DFT results

We ran DFT-r2SCAN on the (103) surface of Ba2SrIn2O6 (space group I4/mmm) (ending in Ba over O, from the bulk band edges) and found that its electron affinity (EA) is 1.93 eV.

When the (001) surface of InAsSe (space group Pnma) (ending in Se over In, from the bulk band edges) is calculated with DFT-HSE06, the electron affinity (EA) is 4.17 eV.

When the (010) RbV3O8 surface (space group P2_1/m) (terminated by O (out of VO), with V (out of VO), O, O, RbVO2, O, O and VO beneath, from the bulk band edges) is calculated with DFT-HSE06, the electron affinity (EA) is 5.21 eV.

When the (112) Mg5SeS4 surface (space group I4/mmm) (MgSe-terminated, with MgS beneath, from the bulk band edges) is calculated with DFT-r2SCAN, the electron affinity (EA) is 2.37 eV.

We ran r²SCAN+rVV10 on the (131) β-tin monosulfide surface (space group Cmcm) (Sn-terminated, with S beneath, from the bulk band edges) and found that its electron affinity (EA) is 4.16 eV. Experiment gives SnS (Pnma) an electron affinity of 3.65 eV (single crystal, 300 K, XPS and IPES).

We ran DFT-HSE06 on the (100) SrCaTi2O6 surface (space group Pmc2_1) (O-terminated, with Ti beneath, from the bulk band edges) and found that its electron affinity (EA) is 3.56 eV.

When the (01-12) KTe3O6F surface (space group R-3) (Te-terminated, with O beneath, from the bulk band edges) is calculated with DFT-HSE06, the electron affinity (EA) is 2.76 eV.

We ran DFT-HSE06 on a (11-1)-oriented surface of Y2O2(O2) (space group C2/m) (O-terminated, with O and Y beneath, from the bulk band edges) and found that its electron affinity (EA) is 0.92 eV.

When the (001) SrNdCuS3 surface (space group Pnma) (Sr-terminated, with S beneath, from the bulk band edges) is calculated with DFT-r2SCAN (remark: 4f levels left out), the electron affinity (EA) is 1.69 eV.

We ran r²SCAN+rVV10 on the (111) surface of Sr2SnGeTe4 (space group P2/m) (ending in Sr2SnGeTe4 over Sr2SnGeTe4, from the bulk band edges) and found that its electron affinity (EA) is 2.80 eV.

We ran DFT-r2SCAN on the (110) surface of KDy(CO3)2 (space group C2/c) (ending in O over K, from the bulk band edges) (remark: 4f levels left out) and found that its electron affinity (EA) is 2.14 eV.

When the (100) ullmannite-type BiIrSe surface (BiSe-terminated, with Ir beneath, from the bulk band edges) is calculated with DFT-r2SCAN, the electron affinity (EA) is 4.24 eV.

When a (101)-oriented surface of barium molybdate (BaMoO4) (space group I4_1/amd) (Ba-terminated, with 2 O beneath, from the bulk band edges) is calculated with DFT-r2SCAN, the electron affinity (EA) is 1.50 eV.

We ran r²SCAN+rVV10 on the (10-10) BaIn2P2 surface (space group P6_3/mmc) (terminated by In (out of InP), with P (out of InP) and Ba beneath, from the bulk band edges) and found that its electron affinity (EA) is 2.09 eV.

When the (10-11) CaCd2P2 surface (space group P-3m1) (Cd-terminated, with P beneath, from the bulk band edges) is calculated with DFT-r2SCAN, the electron affinity (EA) is 2.76 eV.

When the (102) Sr2Sc2(B2O5)(BO3)2 surface (space group P-1) (O-terminated, with O and 2 O beneath, from the bulk band edges) is calculated with DFT-r2SCAN, the electron affinity (EA) is 1.11 eV.